Relaxed structures from a DFT study of an O vacancy holding one H in amorphous In-Ta oxide (In:Ta = 5:1)

They can include metastable forms and reference structures, such as a clean host or a free molecule. Learned potentials proposed many of the starting structures, and made any amorphous part.

A periodic cell (HIn50O99Ta10, charge -1), relaxed in HSE06:
160
Lattice="12.7483 0 0 0 12.7483 0 0 0 12.7483" pbc="T T T"
In 2.263 6.498 0.06
In 6.336 11.149 0.101
O 12.612 0.874 0.227
O 4.743 6.468 0.434
O 7.797 6.697 0.486
O 0.211 9.515 0.544
O 3.965 10.679 0.482
In 4.295 8.623 0.594
O 1.754 2.746 0.65
In 8.458 8.742 0.723
In 0.055 11.659 0.914
Ta 12.429 2.547 1.169
O 10.733 11.611 1.294
O 4.535 2.732 1.387
O 8.04 10.715 1.441
O 10.494 8.185 1.491
In 11.376 6.156 1.631
O 3.469 0.179 1.676
O 2.558 5.297 1.745
O 2.594 7.933 1.702
In 5.867 1.062 1.944
In 8.965 3.107 1.975
O 12.669 4.43 2.001
In 4.736 4.792 1.968
O 7.983 1.23 2.115
O 10.857 2.25 2.068
O 1.646 11.032 2.206
O 5.65 11.695 2.163
O 6.879 4.23 2.326
In 2.742 1.97 2.41
O 9.611 5.317 2.504
O 4.809 9.336 2.543
In 9.146 12.303 2.512
In 7.519 6.282 2.646
In 0.967 8.965 2.566
Ta 3.613 11.075 2.572
O 0.614 1.595 2.794
O 8.003 8.379 2.878
O 0.14 6.886 3.041
Ta 1.402 5.005 3.207
O 5.353 6.351 3.334
In 6.684 10.113 3.26
O 3.232 3.84 3.425
In 10.111 8.904 3.404
In 3.729 7.627 3.559
O 2.736 9.493 3.9
O 10.052 10.882 3.861
O 5.825 1.631 4.043
O 12.201 9.155 4.112
O 8.977 3.199 4.188
O 3.992 11.79 4.225
In 6.866 3.463 4.296
O 7.674 11.662 4.258
O 2.185 6.239 4.405
O 1.06 3.567 4.482
O 2.549 1.374 4.632
Ta 0.517 1.332 4.748
In 9.787 5.23 4.668
O 7.663 5.633 4.734
O 10.268 7.341 4.774
O 9.532 0.56 4.855
O 11.921 5.378 4.86
O 0.224 12.302 4.876
O 5.698 9.578 5.07
O 11.542 2.245 5.168
Ta 12.363 7.295 5.212
In 6.758 0.338 5.435
In 3.311 3.321 5.426
O 5.325 4.217 5.514
Ta 9.475 11.458 5.63
Ta 9.771 2.234 5.799
In 5.959 6.309 5.824
O 4.149 7.476 5.813
O 1.177 8.366 5.751
In 3.738 9.709 5.786
In 0.165 10.359 5.824
In 3.586 0.115 6.007
O 8.669 9.698 5.986
O 7.556 2.219 6.259
In 0.282 4.18 6.318
O 2.326 11.153 6.41
O 9.944 4.08 6.502
O 0.856 1.758 6.624
In 2.434 6.573 6.613
O 11.032 11.211 6.552
O 11.501 8.171 6.741
O 5.446 12.043 6.711
O 2.38 4.491 6.823
O 0.332 6.26 6.805
In 6.684 9.806 6.806
O 4.108 2.003 6.902
O 8.205 12.223 6.901
O 7.022 7.746 7.029
In 9.478 8.076 6.98
In 5.989 3.17 7.265
O 10.121 1.467 7.54
O 5.982 5.214 7.892
O 9.088 6.334 7.964
O 4.618 9.816 7.974
O 0.257 9.913 7.955
In 12.23 1.56 8.223
O 12.261 3.699 8.166
In 10.52 4.947 8.428
In 1.808 11.304 8.425
O 2.2 7.377 8.517
In 0.113 7.818 8.506
O 3.554 12.578 8.551
In 8.576 0.43 8.746
In 7.228 6.673 8.817
O 9.778 9.255 8.847
O 7.035 10.462 8.785
Ta 5.253 11.593 8.92
O 0.075 12.38 8.904
In 3.398 1.929 9.022
O 6.46 0.265 9.23
O 5.493 2.736 9.168
In 11.488 10.667 9.268
O 11.696 6.381 9.406
In 3.653 8.404 9.524
O 1.285 1.883 9.631
O 3.143 3.929 9.704
O 9.622 11.636 9.675
In 1.087 4.002 9.793
O 2.553 10.106 9.845
In 5.079 4.751 9.885
O 5.051 6.945 9.971
Ta 8.41 9.86 10.041
O 11.271 1.627 10.187
O 8.328 1.968 10.209
O 7.561 8.205 10.288
O 10.012 4.27 10.351
O 12.525 8.919 10.446
O 7.166 5.524 10.596
O 4.931 11.288 10.687
In 0.232 0.467 10.944
In 6.228 1.793 10.944
O 3.79 1.419 11.09
In 12.03 5.289 11.237
Ta 9.917 2.387 11.314
O 11.818 11.433 11.319
O 7.874 11.142 11.404
In 1.432 9.768 11.531
O 5.397 3.677 11.671
O 2.918 8.21 11.684
In 8.783 5.329 11.849
In 6.225 7.047 11.783
O 9.649 9.364 11.757
H 2.777 4.997 11.875
O 1.636 11.87 11.914
In 9.895 11.646 12.1
In 3.446 3.168 12.235
In 11.482 8.344 12.202
In 3.63 12.457 12.212
O 10.523 6.306 12.322
O 9.634 0.919 12.352
O 11.564 3.308 12.375
O 5.894 0.471 12.582
O 8.835 3.46 12.672
O 0.182 6.671 12.704
O 6.304 8.99 12.714

A periodic cell (HIn50O99Ta10, charge +1), relaxed in r2SCAN:
160
Lattice="12.7483 0 0 0 12.7483 0 0 0 12.7483" pbc="T T T"
In 6.4 11.19 0.047
O 0.224 6.534 0.063
O 12.434 0.752 0.392
O 7.798 6.764 0.424
In 4.284 8.567 0.507
O 3.701 10.561 0.495
O 1.657 2.522 0.625
O 0.244 9.49 0.596
In 8.541 8.76 0.755
In 0.148 11.611 1.176
Ta 12.325 2.444 1.336
In 4.881 4.573 1.251
O 2.665 5.029 1.408
O 8.158 10.796 1.357
O 10.82 11.492 1.4
O 2.657 7.763 1.611
O 10.548 8.128 1.59
O 3.313 0 1.699
O 4.678 2.519 1.7
In 11.419 6.077 1.799
In 5.949 0.953 2.038
In 8.916 3.118 2.044
O 8.024 1.198 2.106
O 6.966 4.163 2.133
O 0.001 4.317 2.093
O 5.636 11.612 2.076
O 10.76 2.15 2.297
In 2.782 1.867 2.372
O 9.534 5.279 2.497
In 7.423 6.308 2.505
O 4.87 9.254 2.488
O 1.59 10.89 2.458
In 1.029 8.776 2.569
Ta 3.588 10.935 2.573
In 9.233 12.339 2.552
O 5.316 6.159 2.745
O 0.62 1.586 2.893
O 8.021 8.42 2.855
Ta 1.671 4.862 3.072
O 0.226 6.86 3.115
In 6.708 10.123 3.241
O 3.176 3.698 3.422
In 3.904 7.498 3.436
In 10.089 8.955 3.473
O 2.82 9.316 3.894
O 10.192 10.967 3.925
In 6.495 3.596 4.079
O 5.87 1.584 4.176
O 2.453 6.121 4.237
O 12.165 9.088 4.214
O 4.076 11.657 4.224
O 7.731 11.677 4.214
O 8.661 3.233 4.41
O 11.579 5.433 4.591
O 7.452 5.751 4.614
O 2.54 1.315 4.669
O 1.118 3.634 4.654
In 9.504 5.311 4.682
O 0.171 12.236 4.838
Ta 0.521 1.26 4.852
O 10.148 7.431 4.933
O 9.481 0.63 4.965
O 5.846 9.469 5.067
Ta 12.263 7.226 5.211
O 11.509 2.217 5.272
In 6.816 0.33 5.499
In 3.152 3.341 5.545
O 5.19 4.24 5.543
In 3.869 9.681 5.748
Ta 9.566 11.494 5.667
O 4.239 7.447 5.756
O 1.158 8.249 5.777
In 0.31 10.315 5.758
Ta 9.61 2.278 5.918
O 8.833 9.721 5.944
In 3.631 0.052 5.956
In 12.364 4.088 5.975
In 6.029 6.387 6.006
O 0.438 5.96 6.423
In 2.45 6.571 6.429
O 2.332 11.07 6.351
O 10.043 4.167 6.511
O 0.929 1.55 6.723
O 11.084 11.358 6.711
O 5.467 11.929 6.695
O 7.635 2.057 6.769
In 6.843 9.938 6.769
O 4.18 1.966 6.873
O 8.147 12.088 6.897
O 11.556 7.835 6.973
In 9.498 8.06 7.04
O 7.248 7.841 7.114
O 2.738 4.594 7.237
In 5.941 3.248 7.341
O 10.126 1.56 7.646
O 6.296 5.239 7.748
O 0.199 9.974 7.936
O 12.348 3.74 8.036
O 4.547 9.786 7.96
In 12.254 1.69 8.308
O 9.305 6.394 8.28
In 1.782 11.316 8.384
In 10.668 4.934 8.539
O 2.129 7.156 8.488
O 3.52 12.52 8.453
In 8.346 0.621 8.645
In 0.126 7.916 8.658
In 3.4 1.841 8.85
O 9.862 9.319 8.835
O 6.97 10.483 8.828
In 1.447 4.789 8.947
In 7.323 6.621 8.873
In 11.325 10.971 8.928
Ta 5.203 11.528 8.935
O 0.234 12.598 9.026
O 6.221 0.408 9.194
O 5.147 3.098 9.305
In 3.591 8.364 9.439
O 9.426 11.756 9.434
O 12.405 5.947 9.46
O 1.733 2.734 9.611
O 5.164 7.038 9.779
O 2.468 10.067 9.793
Ta 8.466 9.961 9.994
O 7.677 8.238 10.243
O 11.35 1.729 10.284
O 8.181 2.028 10.281
O 10.11 4.274 10.439
In 4.901 4.99 10.368
O 12.638 8.682 10.58
O 7.085 5.468 10.691
O 4.894 11.242 10.714
O 2.773 5.093 10.769
O 3.679 1.327 10.972
In 5.93 1.834 10.988
In 12.709 0.305 11.119
O 11.618 11.292 11.068
H 0.695 4.039 11.249
Ta 9.791 2.331 11.365
O 7.932 11.188 11.375
In 12.033 5.052 11.48
In 6.35 7.292 11.64
O 2.929 8.192 11.57
In 1.444 9.759 11.565
In 2.641 3.097 11.674
O 9.677 9.325 11.783
In 8.779 5.313 11.9
O 4.906 3.614 11.969
O 1.52 11.873 11.997
O 9.661 0.803 12.328
In 11.529 8.254 12.291
In 9.91 11.494 12.267
In 3.573 12.434 12.276
O 10.544 6.25 12.394
O 5.775 0.446 12.581
O 11.391 3.222 12.598
In 2.311 6.421 12.582
O 8.75 3.401 12.68
O 4.719 6.401 12.682
O 6.305 9.077 12.734

A periodic cell (HIn50O99Ta10, charge +1), relaxed in HSE06:
160
Lattice="12.7483 0 0 0 12.7483 0 0 0 12.7483" pbc="T T T"
O 0.245 6.533 0.047
In 6.356 11.168 0.126
O 12.504 0.735 0.397
O 7.811 6.754 0.426
In 4.296 8.572 0.497
O 3.922 10.614 0.476
O 1.687 2.552 0.62
O 0.226 9.47 0.569
In 8.515 8.757 0.772
In 0.13 11.571 1.145
Ta 12.37 2.448 1.319
In 4.895 4.571 1.258
O 2.694 5.044 1.418
O 8.121 10.773 1.411
O 10.799 11.501 1.394
O 2.677 7.779 1.593
O 10.528 8.124 1.582
O 4.692 2.518 1.713
O 3.3 12.738 1.669
In 11.427 6.078 1.803
In 5.993 0.983 2.037
O 8.068 1.185 2.1
In 8.944 3.117 2.057
O 0.027 4.332 2.082
O 6.982 4.152 2.152
O 5.655 11.661 2.168
O 10.808 2.206 2.269
In 2.799 1.851 2.359
O 1.628 10.852 2.362
O 9.544 5.296 2.505
In 7.432 6.295 2.509
O 4.888 9.273 2.483
In 1.048 8.774 2.555
Ta 3.62 10.956 2.565
In 9.215 12.299 2.584
O 5.328 6.167 2.725
O 0.652 1.614 2.894
O 8.014 8.407 2.871
Ta 1.694 4.841 3.068
O 0.185 6.913 3.113
In 6.715 10.121 3.284
O 3.165 3.675 3.427
In 3.918 7.498 3.413
In 10.101 8.938 3.457
O 2.827 9.302 3.861
O 10.122 10.923 3.96
In 6.546 3.586 4.104
O 5.926 1.592 4.167
O 2.442 6.134 4.196
O 12.162 9.115 4.228
O 4 11.664 4.232
O 7.719 11.677 4.274
O 8.706 3.24 4.386
O 11.569 5.47 4.587
O 7.452 5.729 4.62
O 2.535 1.329 4.696
O 1.119 3.647 4.67
In 9.507 5.322 4.686
O 0.167 12.251 4.827
Ta 0.515 1.273 4.855
O 9.508 0.627 4.965
O 10.138 7.461 4.953
O 5.789 9.52 5.082
Ta 12.258 7.255 5.206
O 11.516 2.227 5.276
In 6.792 0.338 5.527
O 5.203 4.219 5.539
In 3.148 3.341 5.554
O 4.241 7.422 5.729
In 3.803 9.674 5.718
Ta 9.487 11.482 5.704
O 1.153 8.267 5.776
In 0.256 10.341 5.775
Ta 9.601 2.267 5.912
In 3.585 0.053 5.981
In 12.345 4.112 5.957
In 5.999 6.312 6.011
O 8.736 9.744 6.077
O 0.429 5.98 6.396
In 2.434 6.581 6.405
O 2.301 11.058 6.362
O 10.054 4.166 6.499
O 0.91 1.516 6.724
O 7.633 2.121 6.72
O 11.03 11.339 6.711
O 5.432 11.996 6.709
In 6.725 9.777 6.842
O 4.171 1.986 6.888
O 8.162 12.206 6.928
O 11.557 7.851 6.976
O 7.229 7.747 7.104
In 9.504 8.069 7.065
O 2.724 4.618 7.211
In 5.934 3.234 7.354
O 10.123 1.58 7.649
O 6.279 5.21 7.77
O 4.585 9.77 7.922
O 0.162 9.992 7.939
O 12.357 3.733 8.014
In 12.237 1.685 8.289
O 9.322 6.386 8.277
In 1.758 11.319 8.389
O 3.487 12.531 8.423
In 10.685 4.927 8.534
O 2.136 7.162 8.467
In 0.141 7.919 8.64
In 8.378 0.635 8.689
O 6.965 10.502 8.824
In 3.417 1.838 8.863
In 1.456 4.787 8.934
In 7.344 6.574 8.875
O 9.834 9.321 8.866
In 11.292 10.959 8.933
Ta 5.217 11.576 8.881
O 0.216 12.597 9.033
O 6.235 0.433 9.208
O 5.156 3.091 9.325
O 12.424 5.942 9.432
In 3.604 8.347 9.428
O 9.407 11.745 9.477
O 1.785 2.77 9.611
O 2.407 9.987 9.727
O 5.16 7.021 9.793
Ta 8.437 9.961 10.018
O 7.648 8.238 10.209
O 11.374 1.728 10.272
O 8.218 2.035 10.295
O 10.131 4.282 10.437
In 4.911 4.984 10.385
O 12.592 8.652 10.565
O 4.794 11.291 10.617
O 7.11 5.472 10.703
O 2.791 5.1 10.785
O 3.679 1.335 10.987
In 5.918 1.82 11.007
In 12.686 0.277 11.12
O 11.596 11.28 11.073
H 0.704 4.054 11.184
Ta 9.833 2.343 11.367
O 7.892 11.154 11.421
In 12.06 5.068 11.467
In 1.397 9.718 11.51
In 6.365 7.28 11.639
O 2.931 8.214 11.578
In 2.655 3.112 11.666
O 9.649 9.318 11.8
In 8.799 5.308 11.915
O 4.926 3.614 11.978
O 1.524 11.813 11.953
In 3.558 12.423 12.242
O 9.709 0.801 12.294
In 11.504 8.244 12.29
In 9.885 11.492 12.265
O 10.566 6.236 12.399
O 5.787 0.427 12.586
O 11.454 3.206 12.566
In 2.329 6.427 12.585
O 8.81 3.408 12.695
O 4.733 6.41 12.679
O 6.322 9.054 12.731

A periodic cell (HIn50O99Ta10, charge +1), relaxed in r2SCAN:
160
Lattice="12.7483 0 0 0 12.7483 0 0 0 12.7483" pbc="T T T"
In 6.358 11.223 0.228
O 12.619 0.736 0.347
O 7.997 6.719 0.436
O 4.98 6.605 0.514
O 4.143 10.803 0.487
In 4.488 8.759 0.587
O 0.186 9.407 0.557
O 1.627 2.669 0.672
In 8.48 8.796 0.801
In 0.023 11.491 0.905
Ta 12.426 2.351 1.393
O 4.659 2.644 1.393
O 10.711 11.55 1.368
O 2.565 5.224 1.469
O 2.786 7.964 1.544
O 8.057 10.794 1.518
O 10.48 8.128 1.552
O 3.319 0.142 1.674
In 4.713 4.704 1.696
In 11.274 6.059 1.785
In 5.928 1.125 2.008
In 8.903 3.153 2.005
O 12.601 4.291 2.007
O 10.749 2.172 2.128
O 8.001 1.26 2.185
O 6.919 4.182 2.243
O 1.656 10.895 2.165
In 2.827 2.034 2.321
O 5.645 11.818 2.297
O 0.385 6.758 2.388
In 1.059 8.784 2.494
O 9.485 5.328 2.552
In 7.397 6.296 2.557
O 4.878 9.43 2.592
Ta 3.585 11.121 2.569
In 9.228 12.38 2.596
O 0.641 1.592 2.89
O 7.971 8.382 2.918
Ta 1.451 5.068 2.984
O 5.337 6.203 3.201
O 3.226 3.899 3.324
In 6.745 10.208 3.308
In 3.882 7.637 3.431
In 10.068 8.853 3.472
O 2.706 9.389 3.898
O 10.057 10.832 3.934
O 2.217 6.379 4.143
O 5.808 1.653 4.155
In 6.764 3.526 4.25
O 12.187 8.916 4.162
O 8.907 3.243 4.296
O 3.849 11.767 4.294
O 7.741 11.759 4.3
O 11.729 5.702 4.444
O 1.102 3.742 4.511
O 2.555 1.45 4.623
In 9.586 5.353 4.708
O 7.528 5.654 4.728
O 0.211 12.223 4.691
O 9.624 0.596 4.89
Ta 0.546 1.241 4.854
O 10.069 7.469 5.095
O 5.788 9.715 5.124
O 11.604 2.201 5.242
In 3.24 3.405 5.378
In 6.68 0.327 5.502
Ta 12.187 7.342 5.489
O 5.294 4.159 5.559
O 4.276 7.56 5.704
In 3.788 9.867 5.664
Ta 9.438 11.409 5.685
In 12.348 4.134 5.837
In 0.199 10.415 5.773
Ta 9.636 2.195 5.852
In 5.902 6.215 5.957
O 1.073 8.343 5.959
In 3.404 0.189 6.105
O 8.651 9.707 6.139
In 2.461 6.719 6.263
O 10.211 4.174 6.416
O 2.232 11.109 6.412
O 7.623 2.219 6.453
O 0.396 5.958 6.546
O 11.048 11.273 6.534
O 1.004 1.349 6.732
O 5.285 12.098 6.731
O 2.772 4.754 6.841
In 6.659 9.609 6.92
O 8.171 12.278 6.909
O 4.027 2.075 7.006
O 7.13 7.597 7.141
In 9.383 8.006 7.148
O 11.472 7.816 7.157
In 5.901 3.115 7.382
O 10.146 1.579 7.61
O 12.449 3.663 7.949
O 5.96 5.149 7.92
O 4.571 9.775 7.929
O 0.083 9.972 7.877
O 9.239 6.247 8.247
In 12.319 1.609 8.37
In 1.385 4.959 8.443
O 2.257 7.053 8.438
In 10.74 4.896 8.532
In 1.703 11.261 8.46
O 3.385 12.554 8.473
In 8.588 0.472 8.723
In 0.344 8.035 8.697
O 6.927 10.447 8.847
Ta 5.188 11.596 8.804
In 7.286 6.428 8.939
O 9.671 9.285 8.872
In 3.202 1.878 9.027
O 0.013 12.376 8.985
O 6.382 0.307 9.093
O 12.433 6.034 9.307
In 11.38 10.694 9.295
O 5.417 2.887 9.421
In 3.748 8.333 9.391
O 2.86 3.941 9.465
O 2.126 9.6 9.561
O 9.533 11.647 9.699
In 4.767 4.839 9.925
O 5.176 6.92 9.875
O 1.233 1.867 10.011
Ta 8.337 9.863 10.108
O 11.178 1.583 10.236
O 8.202 1.927 10.225
O 10.039 4.213 10.343
O 7.606 8.127 10.275
O 12.276 8.992 10.391
O 4.648 11.416 10.532
In 6.106 1.519 10.84
O 7.169 5.362 10.779
In 0.172 0.325 11.04
O 3.763 1.576 11.107
Ta 9.773 2.346 11.307
In 0.022 5.365 11.363
O 7.79 11.214 11.422
O 11.706 11.399 11.427
O 3.399 8.365 11.545
H 12.232 2.945 11.628
In 2.306 3.273 11.565
In 1.492 9.439 11.557
O 3.803 4.764 11.811
In 9.04 5.413 11.814
In 6.355 7.068 11.767
O 9.589 9.379 11.794
O 1.652 11.637 11.824
O 0.923 7.215 11.863
In 11.45 8.356 12.226
In 9.802 11.659 12.193
In 3.543 12.534 12.2
O 10.995 6.229 12.349
O 9.508 0.928 12.433
O 11.611 3.084 12.358
O 5.842 0.476 12.585
In 2.768 6.514 12.578
O 8.975 3.546 12.698
O 6.47 9.05 12.706

A periodic cell (HIn50O99Ta10, charge +1), relaxed in HSE06:
160
Lattice="12.7483 0 0 0 12.7483 0 0 0 12.7483" pbc="T T T"
In 6.356 11.225 0.231
O 12.643 0.719 0.368
O 7.996 6.719 0.448
O 4.968 6.59 0.469
O 4.16 10.807 0.477
In 4.489 8.758 0.577
O 0.18 9.398 0.55
O 1.631 2.67 0.655
In 8.468 8.791 0.809
In 0.016 11.475 0.904
Ta 12.445 2.352 1.391
O 4.684 2.648 1.43
O 10.699 11.551 1.354
O 2.593 5.224 1.478
O 2.803 7.96 1.541
O 8.028 10.778 1.531
O 10.471 8.122 1.563
O 3.302 0.137 1.661
In 4.722 4.703 1.716
In 11.287 6.058 1.797
In 5.957 1.125 2.01
In 8.911 3.144 2.012
O 12.631 4.299 2
O 10.774 2.22 2.119
O 1.661 10.873 2.147
O 8.028 1.241 2.168
In 2.832 2.033 2.292
O 6.942 4.175 2.267
O 5.634 11.829 2.298
O 0.39 6.755 2.41
In 1.075 8.77 2.483
O 9.5 5.333 2.565
In 7.413 6.287 2.562
O 4.876 9.44 2.583
Ta 3.584 11.13 2.553
In 9.206 12.338 2.588
O 0.657 1.613 2.899
O 7.964 8.379 2.921
Ta 1.469 5.063 2.985
O 5.345 6.211 3.147
O 3.209 3.873 3.329
In 6.727 10.206 3.317
In 3.895 7.634 3.422
In 10.06 8.835 3.477
O 2.713 9.369 3.889
O 10.014 10.809 3.924
O 2.243 6.372 4.131
O 5.858 1.643 4.15
O 12.176 8.909 4.164
O 8.907 3.242 4.305
In 6.777 3.521 4.265
O 7.726 11.748 4.314
O 3.82 11.763 4.281
O 1.094 3.764 4.521
O 11.701 5.712 4.46
O 2.549 1.457 4.663
In 9.573 5.353 4.72
O 7.518 5.656 4.732
O 0.233 12.237 4.715
O 9.617 0.59 4.907
Ta 0.548 1.253 4.864
O 10.057 7.476 5.111
O 5.775 9.737 5.142
O 11.595 2.21 5.235
In 3.235 3.412 5.388
In 6.698 0.335 5.516
Ta 12.171 7.349 5.488
O 5.298 4.147 5.563
In 3.778 9.881 5.635
O 4.292 7.537 5.688
Ta 9.414 11.399 5.68
In 12.331 4.144 5.834
In 0.195 10.417 5.78
Ta 9.645 2.19 5.855
In 5.902 6.193 5.982
O 1.059 8.349 5.951
In 3.409 0.189 6.109
In 2.455 6.741 6.242
O 8.628 9.712 6.18
O 10.206 4.176 6.417
O 2.239 11.102 6.42
O 7.615 2.231 6.456
O 0.392 5.967 6.527
O 11.037 11.231 6.478
O 0.961 1.374 6.741
O 5.283 12.129 6.73
O 2.771 4.785 6.819
In 6.635 9.566 6.934
O 8.187 12.298 6.914
O 4.021 2.082 7.02
O 7.127 7.577 7.15
O 11.472 7.823 7.156
In 9.391 8.018 7.168
In 5.898 3.106 7.392
O 10.144 1.585 7.609
O 12.439 3.678 7.946
O 5.972 5.137 7.925
O 4.583 9.774 7.941
O 0.073 9.983 7.888
O 9.245 6.253 8.246
In 12.322 1.621 8.387
In 1.379 4.973 8.409
O 2.251 7.072 8.418
In 10.742 4.904 8.544
In 1.701 11.258 8.463
O 3.379 12.553 8.461
In 8.597 0.472 8.731
In 0.341 8.044 8.689
O 6.933 10.46 8.836
Ta 5.194 11.602 8.79
In 7.297 6.416 8.944
O 9.677 9.28 8.898
In 3.199 1.863 9.036
O 0.018 12.376 8.999
O 6.386 0.31 9.096
O 12.443 6.044 9.295
In 11.387 10.691 9.323
O 5.421 2.902 9.435
O 2.834 3.924 9.419
In 3.741 8.331 9.396
O 2.126 9.601 9.558
O 9.533 11.641 9.695
In 4.713 4.84 9.889
O 5.157 6.899 9.874
O 1.235 1.851 10.022
Ta 8.332 9.867 10.106
O 11.183 1.589 10.233
O 8.211 1.919 10.231
O 7.569 8.154 10.253
O 10.053 4.218 10.353
O 12.281 8.979 10.402
O 4.645 11.431 10.507
In 6.101 1.513 10.832
O 7.229 5.404 10.786
In 0.167 0.325 11.053
O 3.757 1.563 11.103
Ta 9.783 2.35 11.306
In 0.037 5.392 11.349
O 7.8 11.198 11.438
O 11.7 11.401 11.426
In 2.264 3.281 11.536
O 3.398 8.378 11.543
H 12.236 3.001 11.636
In 1.487 9.424 11.551
O 3.75 4.766 11.756
In 9.06 5.409 11.841
In 6.364 7.065 11.761
O 9.579 9.366 11.803
O 1.649 11.623 11.816
O 0.954 7.207 11.866
In 11.434 8.365 12.234
In 9.802 11.661 12.185
In 3.535 12.519 12.181
O 9.527 0.924 12.41
O 11.608 3.058 12.366
O 11.009 6.241 12.362
O 5.856 0.478 12.578
In 2.788 6.508 12.577
O 8.983 3.541 12.703
O 6.465 9.042 12.71

A periodic cell (HIn50O99Ta10, charge +1), relaxed in r2SCAN:
160
Lattice="12.7483 0 0 0 12.7483 0 0 0 12.7483" pbc="T T T"
In 6.365 11.183 0.212
O 0.004 0.819 0.379
O 4.884 6.553 0.506
O 7.928 6.696 0.471
O 0.255 9.412 0.534
O 4.109 10.777 0.47
In 4.398 8.714 0.57
O 1.691 2.812 0.697
In 8.505 8.757 0.771
H 1.939 3.752 0.935
In 0.077 11.537 0.924
Ta 12.272 2.396 1.387
O 10.784 11.544 1.398
O 4.628 2.638 1.475
O 2.447 5.127 1.499
O 8.108 10.773 1.491
O 2.75 7.89 1.602
O 10.515 8.104 1.551
O 3.361 0.14 1.686
In 4.681 4.707 1.758
In 11.284 6.037 1.769
In 5.928 1.107 2.016
In 8.892 3.127 2.019
O 12.582 4.267 2.093
O 7.997 1.233 2.176
O 1.678 10.901 2.186
O 10.702 1.998 2.251
O 6.903 4.177 2.274
O 5.671 11.784 2.261
In 2.834 1.977 2.449
In 1.052 8.791 2.507
O 9.495 5.287 2.552
In 7.398 6.286 2.584
O 0.341 6.758 2.554
O 4.876 9.413 2.564
Ta 3.61 11.099 2.567
In 9.283 12.401 2.599
O 0.678 1.653 2.894
O 7.993 8.374 2.902
Ta 1.414 5.075 3.12
O 5.334 6.21 3.225
In 6.771 10.195 3.285
O 3.211 3.915 3.383
In 3.898 7.655 3.469
In 10.082 8.863 3.45
O 2.727 9.406 3.912
O 10.072 10.837 3.935
O 5.824 1.631 4.172
O 2.258 6.376 4.198
O 12.182 8.938 4.163
O 8.909 3.226 4.304
In 6.766 3.513 4.271
O 7.755 11.736 4.315
O 3.907 11.765 4.284
O 11.731 5.644 4.497
O 2.58 1.45 4.644
O 1.105 3.744 4.587
In 9.59 5.327 4.707
O 7.536 5.657 4.747
O 0.209 12.221 4.676
Ta 0.539 1.242 4.83
O 9.634 0.584 4.897
O 10.078 7.455 5.063
O 5.815 9.648 5.089
O 11.606 2.202 5.252
In 3.261 3.414 5.437
In 6.728 0.324 5.521
Ta 12.182 7.332 5.457
O 5.314 4.17 5.587
O 4.275 7.571 5.744
In 3.83 9.875 5.677
Ta 9.466 11.399 5.695
In 0.219 10.406 5.773
Ta 9.645 2.178 5.87
In 12.342 4.123 5.906
O 1.064 8.341 5.928
In 5.907 6.231 5.974
In 3.478 0.182 6.085
O 8.673 9.702 6.153
In 2.456 6.751 6.317
O 10.19 4.157 6.443
O 2.259 11.126 6.386
O 7.641 2.225 6.465
O 11.081 11.238 6.537
O 0.389 5.98 6.576
O 1.02 1.34 6.709
O 5.35 12.042 6.719
O 2.755 4.785 6.86
In 6.671 9.633 6.904
O 8.23 12.287 6.935
O 4.104 2.061 6.993
O 11.455 7.819 7.126
In 9.372 7.981 7.14
O 7.135 7.614 7.155
In 5.949 3.146 7.412
O 10.179 1.567 7.621
O 5.935 5.182 7.949
O 4.619 9.769 7.936
O 0.144 9.931 7.906
O 12.444 3.652 7.979
In 12.358 1.588 8.346
O 9.206 6.227 8.259
In 1.722 11.317 8.414
In 10.698 4.865 8.537
In 1.372 4.96 8.483
O 2.211 7.1 8.49
O 3.471 12.538 8.458
In 0.248 7.96 8.683
In 8.654 0.457 8.773
Ta 5.242 11.577 8.835
O 9.743 9.23 8.896
O 6.988 10.422 8.856
In 3.32 1.845 9.017
In 7.258 6.459 8.964
O 0.014 12.357 8.987
O 6.435 0.301 9.106
O 12.387 5.985 9.342
In 11.438 10.667 9.322
O 5.476 2.896 9.449
O 2.919 3.91 9.358
In 3.709 8.356 9.429
O 2.304 9.822 9.631
O 9.59 11.606 9.726
O 1.307 1.789 9.89
O 5.142 6.959 9.922
In 4.757 4.845 9.978
Ta 8.392 9.821 10.112
O 11.251 1.599 10.242
O 8.307 1.907 10.281
O 7.631 8.101 10.329
O 10.138 4.23 10.421
O 12.418 8.961 10.439
O 4.742 11.414 10.573
O 7.084 5.337 10.786
In 6.219 1.539 10.855
In 0.18 0.385 11.048
O 3.773 1.618 11.116
In 2.143 3.272 11.345
Ta 9.912 2.327 11.408
In 12.444 5.008 11.385
O 7.844 11.141 11.447
In 1.495 9.663 11.532
O 11.791 11.403 11.451
O 3.163 8.292 11.588
O 3.607 4.785 11.757
In 6.308 7.055 11.807
O 9.679 9.319 11.796
In 8.921 5.328 11.861
O 1.689 11.768 11.876
O 0.573 6.801 12.163
In 11.566 8.198 12.241
In 9.862 11.565 12.23
In 3.616 12.589 12.217
O 10.81 6.128 12.398
O 9.648 0.856 12.454
O 11.487 3.154 12.547
O 5.869 0.467 12.581
In 2.572 6.471 12.615
O 8.81 3.447 12.698
O 6.414 9.018 12.736
